Calculated properties

Calculations on the initial uptake of RuO4 with no inhibitor on a-WO3 (4.1 OH/nm², model of W native oxide) vs. a-SiO2 (4.1 OH/nm²) (gas-phase precursor at a pressure of 10 Pa) with transition-state theory on optB88-vdW//r²SCAN+rVV10 (no better than guessing on published processes) (remark: r2SCAN+rVV10 missed its lab check on sticking probabilities; first steps on ideal surfaces, not a film's selectivity; one patch of a glass that a learned potential made; the limits are for a further step that takes 1 s or no time; the slab has a lower form; this approach missed its lab check on selectivity; uptake on oxidised W may be too low) yield a lower bound on log10 of the oxidized W:SiO2 uptake-rate ratio at 150 °C of -9.9, a lower bound on log10 of the oxidized W:SiO2 uptake-rate ratio at 250 °C of -10.2, a lower bound on log10 of the oxidized W:SiO2 uptake-rate ratio at 350 °C of -10.4, a log10(rox-W/r_SiO2) upper bound (150 °C) of 11.0, a log10(rox-W/r_SiO2) upper bound (250 °C) of 11.2 and a log10(rox-W/r_SiO2) upper bound (350 °C) of 11.4.